compound & space group & system & theory & remark & result & lab value \\
\hline
BaAuGe2 & R-3m, rhombohedral & - & DFT (PBEsol) & - & formation energy -0.51 eV per atom & - \\
NaIn3P2Te2 & P-4m2, tetragonal & (001)-plane biaxial strain: -3% & vdW-DF3-opt1 & doubtful: the gap is so narrow that the bands may be crossed or inverted & calculated smallest direct gap 0.297 eV & - \\
chalcopyrite ZnSnP2 & I-42d, tetragonal & - & PBE0 & - & calculated band gap 2.29 eV & band gap 1.66 eV \\
BaLa2Se3 & P-3m1, trigonal & - & PET-OMat-S (machine-learned potential) & - & formation energy -1.99 eV per atom & - \\